Simulation summary

When Al₃Ga₃P₄N₂ in P3m1 (biaxial ε∥ = -2.4%, (112̄0) plane) is calculated with PBEsol+D3(BJ)-ATM, the energy relative to the unstrained cell is 13.57 meV/atom and the mean in-plane stress, positive in tension is -5.677 GPa.
When PbCa₂Cl₆ in P3̄1c is calculated with HLE17, the mean electron effective mass is 4.60 m_e.
When HfLaSbO₆ in P312 is calculated with MS1, the mean electron effective mass is 0.56 m_e.
When Ba3SiSe in Imma is calculated with HSE, the mean electron effective mass is 0.38 m_e.
We ran HSE on NbYSe₄ in C2/c and found that its calculated band gap is 0.37 eV.
We ran r²SCAN on ScLaOS₂ in P4/nmm and found that its calculated band gap is 0.46 eV.
When Fe₆CoCr in I4/mmm is calculated with GGA-PBEsol (remark: doubtful; without LO-TO splitting), the highest zone-center phonon frequency is 314 cm-1.
When Rh2CuNiAl2 in Fmm2 is calculated with LDA, the density of states within about 0.4 eV of the Fermi level is 0.669 states/eV per atom.
When Ga₂TeSe₂ in P1 (biaxial ε∥ = +2.4%, (001) plane) is calculated with GGA-PBEsol, the hole mass (harmonic mean over directions) is 0.283 m_e, the energy relative to the unstrained cell is 5.807 meV/atom and the mean in-plane stress, positive in tension is 1.478 GPa.
We ran PET-OMat-S (machine-learned potential) on Ba₂AsH in P4/nmm and found that its lowest optical phonon at the zone centre (negative if imaginary) is 23.01 cm⁻¹.
When Pd₅Pt₂Co₃ in P4/mmm is calculated with optPBE-vdW, the volume is 14.3 Å³/atom.
We ran GGA-PBEsol on CrFeSr₂Se₆ in Fm3̄m and found that its formation energy is -0.77 eV/atom.